{"formula": "SiTe", "sg": "Cmc21", "xc": "HSE06 + SOC", "undoped conductivity over relaxation time (a, 600 K) [×10¹⁸ per Ω m s]": 0.00083, "undoped conductivity over relaxation time (a, 900 K) [×10¹⁸ per Ω m s]": 0.029, "undoped conductivity over relaxation time (b, 600 K) [×10¹⁸ per Ω m s]": 0.00096, "undoped conductivity over relaxation time (b, 900 K) [×10¹⁸ per Ω m s]": 0.031, "undoped conductivity over relaxation time (c, 600 K) [×10¹⁸ per Ω m s]": 0.0026, "undoped conductivity over relaxation time (c, 900 K) [×10¹⁸ per Ω m s]": 0.094}